{"compound": "Pca2₁ Hf0.5Zr0.5O2 with 12.5% Ta on cation sites and 6.25% N on anion sites", "system": "σ = 0, single SQS configuration, Hf14Zr14Ta4O60N4", "method": "DFT-PBEsol", "remark": "not checked against measurements", "unit-cell parameter a [Å]": 5.229, "b-axis lattice parameter [Å]": 5.013, "lattice parameter c [Å]": 5.048}
{"compound": "MgZn3Se4", "space_group": "P-43m", "system": "Cr on Mg's site, an ordered alloy", "method": "DFT-r2SCAN", "nearest-neighbour distance dNN of Cr (neighbour: Se), charge +2 [Å]": 2.38, "off-center displacement of Cr (charge state +2) [Å]": 0.02, "nearest-neighbour distance dNN of Cr (neighbour: Se), charge +1 [Å]": 2.46, "off-center displacement of Cr (charge state +1) [Å]": 0.12, "nearest-neighbour distance dNN of Cr (neighbour: Se), charge 0 [Å]": 2.52, "off-center displacement of Cr (charge state 0) [Å]": 0.02}
{"compound": "InSb", "space_group": "F-43m, #216", "system": "O_Sb at the (111) intrinsic stacking fault, charge state +1, relative to its bulk site on the lower-energy side of the polar fault", "method": "PBEsol on rescaled r²SCAN geometries (VASP)", "remark": "not checked against measurements; the reference site may not be converged; uncertain by about 0.005 eV from the potential step across the fault", "E_site (hexagonal stacking, 0.5 Å from the fault midplane toward the anion face) [eV]": -0.058, "E_seg (hexagonal stacking, 3.3 Å from the fault midplane toward the cation face) [eV]": -0.041}
{"compound": "the gas-phase protolysis ZrCl3I + HI → ZrCl2I2 + HCl", "method": "ωB97M-V//ωB97X-D3(BJ)", "Eckart transmission coefficient for the highest-energy transition state at 100 °C": 1.2, "Eckart transmission coefficient for the highest-energy transition state at 200 °C": 1.1, "Eckart transmission coefficient for the highest-energy transition state at 300 °C": 1.1, "Eckart transmission coefficient for the highest-energy transition state at 400 °C": 1.1}
{"compound": "alpha-GaN", "system": "iron diffusing interstitially, path: the lowest for long-range travel within one plane, charge +1", "method": "DFT-r2SCAN", "remark": "a rival form or path lies close; the supercell may bias an open shell's anisotropy; not checked against measurements", "lowest principal component of the activation elastic dipole tensor, transition state minus the orientation average of the ground state (positive if the crystal expands) [eV]": -3.2, "middle eigenvalue of ΔP = P_saddle − ⟨P_ground state⟩, with ⟨ ⟩ the average over orientations (positive for lattice expansion) [eV]": 2.4, "largest eigenvalue of ΔPij = Pij(saddle) − ⟨Pij(ground state)⟩ averaged over orientations (positive for lattice expansion) [eV]": 8.1}
{"compound": "bare Mo(110)", "system": "surface Mo atom (bonded to 10 Mo, and to O of the adsorbate; 0.1 Å above the adsorbate-free surface's top heavy atom; one of 2 alike) beside intact adsorbed (3-aminopropyl)triethoxysilane, coverage 0.65 per nm²", "method": "RPBE ΔSCF on r²SCAN+rVV10 geometries", "remark": "its lab check passed, but had no case like this", "binding energy of the Mo 3d5/2 photoemission line (zero at the Fermi level, calibrated using one measured line) [eV]": 227.83, "XPS chemical shift of Mo 3d5/2 from the substrate component [eV]": -0.06}
{"compound": "clean Ge(100)-p(2×2) with buckled dimers", "system": "S atom (bonded to H and C, and to Ge of the surface) of intact adsorbed MeSH, at a coverage of 0.78/nm²", "method": "r²SCAN ΔSCF on r²SCAN+rVV10 geometries", "remark": "its lab check passed, but had no case like this; less sure, as electrons probably drifted into a level that the hole pulls down", "S 2p3/2 core-level binding energy (CLBE, from the surface's pre-adsorption vacuum level, aligned to one measured peak) [eV]": 169.05}
{"compound": "the reaction MoCl4* + SiI3* → MoCl3* + SiClI3* on Si-terminated Mo5Si3(110)", "method": "r²SCAN+rVV10//rev-vdW-DF2", "remark": "this method puts whole depositions too far uphill; a bond is so stretched that an adsorbate may be little more than its pieces", "ΔE_rxn (species adsorbed separately) [eV]": -1.19}
{"compound": "surface reaction MoO2Cl2_ad → MoOCl2_ad + O_ad on Si-terminated Mo3Si(110) in the presence of 5.9 coadsorbed I per nm²", "system": "supercell area of 1.35 nm²", "method": "rev-vdW-DF2", "remark": "this method missed its lab check on clean surfaces' barriers; the barrier may be far too high, as the path may not begin at the reactant's lowest pose; the saddle has no imaginary mode on a rigid slab; the layer rearranges into a higher form than its reference, and a lower one may exist; it binds differently on the clean surface", "transition-state destabilisation relative to the clean surface, both energies referenced to the gas (positive = less stable) [eV]": 2.22}
{"compound": "Al3Ir", "space_group": "P6_3/mmc, #194", "system": "free-standing [2-1-10] NW (diameter 1.35 nm), 40 atoms per unit cell, composition Al30Ir10, T = 300 K, transport along the wire axis", "method": "DFT-r2SCAN", "remark": "not checked against measurements", "G_ball [G₀]": 8.14, "ballistic Landauer conductance per cross-sectional area G/A [×10¹⁵ S/m²]": 0.441, "ratio of ballistic conductance per cross-sectional area to that of the bulk": 1.88, "σ/σ_bulk (same constant τ)": 1.67}
{"compound": "CH3CH* → CH2CH* + H*, Al/Cu-terminated θ-CuAl2(101)", "method": "rev-vdW-DF2", "remark": "this method missed its lab check", "activation energy from the adsorbed reactant [eV]": 1.07}
{"compound": "the reaction SiH3N(CH3)2* → SiH2N(CH3)2* + H* on Ru/Si-terminated CsCl-type RuSi(110) precovered with 12.3 F per nm²", "system": "0.97 nm² cell", "method": "r²SCAN+rVV10//rev-vdW-DF2", "remark": "the same calculation in rev-vdW-DF2 missed its lab check on clean surfaces' barriers; the layer has a lower arrangement that the search missed; the surface itself rearranges; counts from the reactant's rearranged layer; may include a further rebuilding of the surface; any barrier to entering the layer is left out", "energy of the activated complex relative to the reactant in the gas phase [eV]": -1.01}
{"compound": "Ga-site W with added H close to the a-Al2O3/a-InGaZnO4 interface", "system": "distance from interface 2 into the amorphous InGaZnO4: 2.6 Å", "method": "DFT-HSE06", "remark": "one site in one model; shallow levels aren't counted; includes a wider rearrangement of the stack; its depth differs with its charge", "stable charge state across the a-InGaZnO4 band gap [e]": 4}
{"compound": "[Au(C2H7NO)(OH)]⁰(aq)", "system": "linear, singlet, ligand bound by 1 amine N, protonated at alcohol O; ligand, in any protonation state: ethanolamine", "method": "ωB97M-V/SMD//B3LYP-D4 with no outer waters", "ε_HOMO [eV]": -9.423, "LUMO level (possibly a diffuse orbital) [eV]": 1.051, "continuum solvation energy [kJ/mol]": -97.9, "molecular dipole moment [D]": 9.44}
{"compound": "TaB2", "space_group": "P6/mmm, #191", "system": "magnesium diffusion by exchange with a vacancy, substituting for Ta, as a complex with a vacant Ta site", "method": "optB86b-vdW on r²SCAN geometries", "remark": "the same calculation in r2SCAN missed its lab check; a structure wasn't relaxed in its final electronic state", "activation energy of diffusion at a fixed vacancy concentration [eV]": 6.36}
{"compound": "HfO2", "space_group": "Pca21", "system": "Ti on Hf's site next to interstitial H, charge -2, spin 1/2, about C1 symmetry, nucleus: O with 2 Hf at 2.05 to 2.07 Å, 1 Ti at 2.08 Å and 1 H at 2.34 Å, 2.08 Å from the atom with the most spin", "method": "DFT-HSE06", "remark": "the electron may be partly the host's own", "oxygen-17 hyperfine interaction tensor eigenvalue closest to zero [MHz]": 1.35, "intermediate-magnitude principal value of the ¹⁷O hyperfine tensor [MHz]": 3.96, "¹⁷O principal hyperfine coupling constant (largest in magnitude) [MHz]": 4.60, "core-polarization contribution to the ¹⁷O isotropic hyperfine coupling constant [MHz]": -1.06}
{"compound": "H-terminated Si0.5Ge0.5(100)-(2×1) with one H per dimer atom", "system": "etch step (*Ge)(*Si)SiH2 → the surface without it + SiH2(g) (SiH2 leaving; once the site has reacted with 1 H2), at the Si that starts bonded to H at 1.49, H at 1.49, Si at 2.35 and Ge at 2.39 Å, whose 2.39 Å bond breaks, whose 2.35 Å bond breaks, 1.22 nm² cell", "method": "HSE06-D3(BJ)//r²SCAN+rVV10", "remark": "its k-points omit Γ, so the gap may be too wide; one random arrangement of the alloy", "calculated initial thin-slab band gap including surface states [eV]": 2.14, "highest occupied orbital energy of the initial slab on the absolute vacuum scale [eV]": -5.29, "pre-reaction lowest unoccupied energy level of the slab with respect to vacuum [eV]": -3.15, "calculated electronic band gap of the thin slab model at the end of the step, including surface states, with any evolved gas removed [eV]": 1.01, "position of the slab's highest occupied electronic level after the step and loss of any gaseous product (vacuum level set to zero) [eV]": -5.34, "lowest unoccupied orbital energy ε_LUMO of the slab relative to E_vac (post-step, any volatile product removed) [eV]": -4.33}
{"compound": "Hf0.5Zr0.5O2 (Pca2₁) doped with Ce at 12.5% of the cation sublattice", "system": "lattice-matched to the polar phase's (111) plane under 0% biaxial strain, own minimum-energy orientation, cation disorder from a single Hf14Zr14Ce4O64 SQS", "method": "r²SCAN+rVV10", "ECN of O": 3.4, "average bond length of O [Å]": 2.154}
{"compound": "Ga at the Mo(110)/TiN(111) coincidence interface with N-terminated TiN", "system": "area per solute 0.98 nm², supercell with 14:13 surface cells, rotation angle 0.8°, in-plane strains in TiN of 0.2% and -2.7%", "method": "DFT-r2SCAN", "remark": "not checked against measurements; an idealized interface, with no sites tried inside the TiN; the fracture surfaces are metastable", "free-surface segregation energy of a substitutional solute in bulk molybdenum, segregated to the TiN fracture surface (negative if bound) [eV]": -1.09}
{"compound": "the reaction SiHCl3* → SiCl3* + H* on Si-terminated tetragonal WSi2(112) precovered with 8.0 Cl per nm²", "system": "1.24 nm² cell", "method": "rev-vdW-DF2", "remark": "the surface itself rearranges; counts from the reactant's rearranged layer; the top may be too high, as its layer is in a higher form than the reactant's; may include a further rebuilding of the surface", "Si-H bond length in the transition state (breaking bond) [Å]": 1.72, "TS imaginary mode frequency with a frozen slab (absolute value) [cm-1]": 342, "net adsorbate charge at the transition state from Bader analysis [e]": -0.20, "ZPE(TS) − ZPE(reactant state) [eV]": -0.10}
{"compound": "F on O's site in amorphous In-Ga-Zn oxide (In:Ga:Zn = 2:3:1)", "system": "at an O site originally bonded to Ga at 1.91 Å, Zn at 1.95 Å, Zn at 1.98 Å, In at 2.20 Å, Fermi level at the conduction band minimum, against ½F2 and ½O2", "method": "HISS", "remark": "a learned potential made the glass; not checked against measurements; one site in one model; a lower form of another sort isn't counted", "charged-state formation energy (q = +1) [eV]": -0.15}
{"compound": "a-In–Ga–Zn–O with cation ratio In:Ga:Zn = 5:1:6", "system": "interstitial H (charge -1; with two electrons trapped on metals)", "method": "DFT-r2SCAN", "remark": "not checked against measurements; a learned potential made the glass; with the core hole its sign may differ; most sites may ionize in a larger cell; some sites aren't minima in HSE06; most sites include a lasting rearrangement of the glass; most sites are probably less stable than at charge +1", "initial-state O 1s ΔBE scatter (1σ) among 31 sites, each averaged over O within 4 Å of the defect excluding hydroxyl O, relative to the same atoms without the defect [eV]": 0.07}
{"compound": "monoclinic ZrO2", "space_group": "P2_1/c, #14", "system": "technetium substituting for zirconium, μ_tot(q = -1) = 2 μB, μ_tot(q = -2) = 1 μB", "method": "DFT-HSE06", "remark": "the spin is unsure; such energies were too low in their lab check", "E_abs for electron photoemission to the conduction band from q = -2 (vertical) [eV]": 1.36}
{"compound": "bare GaP(110)", "system": "reaction GaCl(g) → GaCl* (adsorption of a growth species), cell area 1.25 nm²", "method": "r²SCAN+rVV10", "shortest bond from the adsorbed Ga to the surface's P [Å]": 2.51, "shortest bond from the adsorbed Ga to the surface's Ga [Å]": 2.68, "shortest bond from the adsorbed Cl to the surface's Ga [Å]": 2.42}
{"compound": "RhSi", "space_group": "Pnma, #62", "system": "platinum diffusion by exchange with a vacancy, Si sublattice, paired with V_Si, lattice parameters b < a < c", "method": "RPBE on r²SCAN geometries", "remark": "not checked against measurements", "solute–vacancy binding enthalpy at 0 K (positive when the pair is bound) [eV]": 0.48}
{"compound": "Cu", "space_group": "Fm-3m, #225", "system": "atomic boron adsorbed on the (100) surface, (9 -1 1) stepped surface, unreconstructed, step direction [011], terrace width 11.4 Å, one B every 7.6 Å along the step, B at the step bonding to 2 edge Cu, 2 terrace Cu and 1 Cu below the surface", "method": "DFT-PBEsol", "remark": "not checked against measurements", "energy relative to the most stable terrace site [eV]": 0.08}
{"compound": "clean Nb(110) single-crystal surface", "system": "ordered monolayer of the phosphonic acid C4H11O3P (R-PO(OH)2 → RPO3H* + ½ H2, R = butyl)", "method": "r²SCAN+rVV10 on rev-vdW-DF2 geometries", "remark": "not checked against measurements; a small difference, which magnifies errors", "reaction energy ΔEr per molecule inserted into the monolayer (from 3.72 to 4.34 molecules/nm², negative if downhill) [eV]": -3.7, "reaction energy ΔEr per molecule inserted into the monolayer (from 4.34 to 5.21 molecules/nm², negative if downhill) [eV]": -2.7}
{"compound": "MgF2(110) surface", "system": "ligand transfer F* + Si(CH3)3(NMe2) → NMe2* + SiF(CH3)3, which hands NMe2 to a top Mg atom (originally bonded to 5 F), 1.58 nm² supercell", "method": "r²SCAN+rVV10", "remark": "not checked against measurements", "adsorption energy of the unreacted molecule (negative = exothermic) [eV]": -1.37, "energy of the separated products relative to the separated reactants [eV]": 1.38, "final-state energy before desorption, relative to the separated reactants [eV]": 0.39, "E_des of the gaseous product [eV]": 0.99}
{"compound": "dissociation of adsorbed SiHCl3 into adsorbed SiCl3 and adsorbed H on Ni-terminated δ-Ni2Si(100), axes ordered b < a < c, at a PF3 precoverage of 2.9 nm⁻²", "system": "supercell area of 1.05 nm²", "method": "rev-vdW-DF2", "remark": "this method missed its lab check on clean surfaces' barriers; the layer rearranges into a higher form than its reference, and a lower one may exist; an adsorbed state may be short-lived; it may split as it lands", "activation energy from the adsorbed reactant [eV]": 0.04}
{"compound": "isolated Co adatom on Au(100)", "method": "r²SCAN+rVV10", "remark": "this method missed its lab check on metal adatoms", "adsorption energy relative to the free atom (negative = bound) [eV]": -3.750}
{"compound": "the reactant complex of the gas-phase reaction Ru(C2H5)Cp(CO)2 + Si(NH2)(OSiH3)3 → Ru(NHSi(OSiH3)3)Cp(CO)2 + C2H6", "system": "singlet; second reactant: a molecular model of an amino group on oxide; surface modeled: silicon oxynitride", "method": "ωB97X-D3(BJ)", "r_Ru–C (bond cleaved in the reaction) [Å]": 2.13, "MBO of the Ru–C bond that breaks in the reaction": 0.90, "r_H–N (bond cleaved in the reaction) [Å]": 1.01, "MBO of the H–N bond that breaks in the reaction": 0.93, "ruthenium–nitrogen distance for the bond that the reaction forms [Å]": 4.69, "Ru-N MBO (bond formed on reaction)": 0.00}
{"compound": "ordered Ga0.875Al0.125As", "space_group": "F-43m, #216", "system": "strontium substituting for gallium, ordered alloy, 24g site, 4 As nearest neighbours at a mean 2.46 Å, under the growth conditions most favourable to the defect, Δμ_Sr = -2.57 eV, Δμ_Ga = -0.8 eV", "method": "r²SCAN with HSE06 band edges", "remark": "not converged with the cell's size; not checked against measurements", "defect formation energy ΔHD,q (q = 0, EF = EV) [eV]": 3.09, "defect formation energy ΔHD,q (q = -1, EF = EV) [eV]": 3.56, "ΔHf (EF = E_VBM + Eg/2) [eV]": 2.82}